Computed values

Task: estimate the DFT-r2SCAN result for tetragonal YIrAs (space group I4$_1$md).
Answer: N(E$_F$) including spin-orbit coupling 0.44 per eV per atom

Q: What does DFT-r2SCAN give for Ti9InAl2 (space group P4/mmm)?
A: The maximum spin moment within an atomic sphere is 0.56 μB, the average spin splitting in the highest 1 eV of occupied states is 0.055 eV, the avg. spin splitting (CBM to CBM + 1 eV) is 0.061 eV, the maximal spin polarization P of the charge current is 16 % and the stabilization energy of the best altermagnetic state over the best competing magnetic state is -9.3 meV per magnetic atom.